| Formula | Space group | Case | Method | Remark | Result |
|---|---|---|---|---|---|
| hexagonal Zr$_6$RuIn$_2$ | P$\bar{6}$2m, hexagonal | - | r2SCAN-L | - | atomic volume 22.0 A^3/atom |
| hexagonal Ni$_3$GeSi(11$\bar{2}$0) surface | P$\bar{6}$m2, hexagonal | t$_{film}$ = 11.4 Å | vdW-DF | doubtful: it includes the strain energy of another functional's geometry | surface energy γ 1.39 J/m2 |
| rhombohedral Ni$_2$Cu$_4$Al | R3m, rhombohedral | - | DFT (r2SCAN) | doubtful | spin polarisation near the Fermi level -32.05 % |
| Ti3Cu2O | P4132 | Mn substituting for Cu, 1 in 8 | TM | doubtful: it includes the strain energy of another functional's geometry | energy of substitution 0.20 eV |
| rhombohedral Ba$_8$Sr$_6$Ir | R$\bar{3}$, rhombohedral | - | r2SCAN+D3(BJ)-ATM | - | DOS within ~0.4 eV of E$_F$ 1.211 states/eV per atom |
| Ba2GeBi5 | I4mm | neutral Ge-on-Bi antisite (5-fold site), 32-atom cell, from the pure elements | hybrid DFT (HSE06) | doubtful: it includes the strain energy of another functional's geometry | defect formation energy 0.46 eV |
| hexagonal Ti$_4$CuGaN$_2$(11$\bar{2}$0) surface | P$\bar{6}$m2, hexagonal | t$_{film}$ = 4.4 Å | hybrid DFT (HSE06) | - | theoretical energy band gap 0.00 eV |
| Ba2MgCu3As4 | P-4m2 | neutral As vacancy (site 3 of 3), 30-atom cell | DFT (r2SCAN) | - | DOS within ~0.4 eV of E$_F$ 0.141 states/eV per atom |